When thortveitite-type In2Si2O7 is calculated with DFT-r2SCAN, the highest infrared-active longitudinal optical mode frequency is 1214 1/cm.